DFT results

rutile SnO2 in P42/mnm, Ru on Sn's site, charge +1, spin 3/2, about D2h symmetry, nucleus: Sn with 6 O at 2.04 to 2.12 Å, 3.2 Å from the atom with the most spin, mean of 2 alike by DD-PBE0 on HSE06 geometries → local spin population from Voronoi analysis 0.011 electrons
ferroelectric orthorhombic hafnium oxide, (Sc_Hf–Al_Hf) defect complex, charge -1, spin 1/2, about C1 symmetry, nucleus: Hf with 7 O at 2.06 to 2.33 Å, 3.61 Å from the atom with the most spin by DD-PBE0 on HSE06 geometries (remark: this charge is never the stable one; the electron may be partly the host's own) → local spin population from Voronoi analysis -0.001 electrons
zinc-blende Si0.5Ge0.5, point defect Tc_Si, an ordered alloy, charge 0, spin 1/2, about D2d symmetry, nucleus: Si with 4 Ge at 2.40 to 2.41 Å, 3.93 Å from the atom with the most spin, mean of 4 alike by r2SCAN on HSE06 geometries → local spin population from Voronoi analysis 0.022 electrons
4H-silicon carbide in #186, (Si_C–N_C) defect complex, 4H polytype, charge 0, spin 1/2, on the hexagonal site of C and the quasi-cubic site of C, about Cs symmetry, nucleus: Si with 4 C at 1.88 Å, 4.92 Å from the atom with the most spin by DD-PBE0 on HSE06 geometries (remark: this charge is never the stable one) → local spin population from Voronoi analysis 0.006 electrons